* rhombohedral Ba2La2ZnW2O12 (space group R-3), (01-12) surface, O-terminated, with La beneath, from the bulk band edges: DFT (r2SCAN) E_vac − E_VBM 5.3 eV
* tetragonal LaZnSbO (space group P4/nmm), (102) surface, ZnO-terminated, with Sb beneath, from the bulk band edges: hybrid DFT (HSE06) E_vac − E_VBM 3.8 eV
* In4(P2S6)3 (space group P21/c), (10-1) surface, ending in S (out of In2P2S6) over PS3 (out of InP2S6), InPS3 (out of InP2S6), In2P2S5 (out of In2P2S6) and InP2S6, from the bulk band edges: r2SCAN+rVV10 E_vac − E_VBM 6.6 eV
* 21R-SiC (space group R3m), (10-11) surface, ending in Si over C, Si, C and Si, from the bulk band edges: DFT (r2SCAN) E_vac − E_VBM 5.9 eV [observed: SiC (cubic, F-43m): ionisation energy 7 eV (photoemission threshold)]
* monoclinic TaO2 (tantalum oxide) (space group P21/c), (100) surface, O-terminated, with Ta beneath, from the bulk band edges: hybrid DFT (HSE06) E_vac − E_VBM 4.7 eV
* monoclinic (H3O)2ZrF6 (space group C2/c), (001) surface, H-terminated, with F (out of HF), a half-occupied layer of O, H (out of HF) and H beneath, from the bulk band edges: hybrid DFT (HSE06) E_vac − E_VBM 10.8 eV
* monoclinic BaCaFeF7 (barium calcium iron fluoride) (space group P2/c), (010) surface, terminated by a half-occupied layer of F, with 2 F beneath, from the bulk band edges: r2SCAN+U E_vac − E_VBM 8.7 eV
* monoclinic MgGa2S4 (magnesium gallium sulfide) (space group C2/c), (100) surface, S-terminated, with a half-occupied layer of S, S, Ga, 2 Ga, a half-occupied layer of S and 2 S beneath, from the bulk band edges: hybrid DFT (HSE06) E_vac − E_VBM 6.9 eV
* rhombohedral Sr6YRh(BO3)6 (space group R-3), (31-42) surface, terminated by Sr (out of Sr2BO), with O, a half-occupied layer of O, a half-occupied layer of O, SrBO (out of Sr2BO) and SrB2O3 beneath, from the bulk band edges: DFT (r2SCAN) E_vac − E_VBM 4.8 eV
* MgZn2N2 (space group P-3m1), (0001) surface, ending in Zn over N, from the bulk band edges: hybrid DFT (HSE06) E_vac − E_VBM 4.0 eV
* tetragonal MgRu2O6 (magnesium ruthenium oxide) (space group P42/mnm), (101) surface, O-terminated, with RuO beneath, from the bulk band edges: hybrid DFT (HSE06) E_vac − E_VBM 7.5 eV
* tetragonal BaMnSbF (space group P4/nmm), (100) surface, BaMnSbF-terminated, with BaMnSbF beneath, from the bulk band edges: hybrid DFT (HSE06) E_vac − E_VBM 3.8 eV
* monoclinic ordered AgAlTe1.5Se0.5 (space group C2), (110) surface, Te-terminated, with Al, Te and Al beneath, from the bulk band edges: hybrid DFT (HSE06) E_vac − E_VBM 5.9 eV
* tetragonal SrCrF4 (strontium chromium fluoride) (space group I4/mcm), (101) surface, F-terminated, with Cr beneath, from the bulk band edges: hybrid DFT (HSE06) E_vac − E_VBM 6.1 eV
* hexagonal Na3P (space group P63/mmc), (10-11) surface, Na-terminated, with 2 Na beneath, from the bulk band edges: DFT (r2SCAN) E_vac − E_VBM 2.6 eV
* YScO3 (space group P63cm), (11-20) surface, ending in Sc3O6 over Y6O6, from the bulk band edges: hybrid DFT (HSE06) E_vac − E_VBM 6.5 eV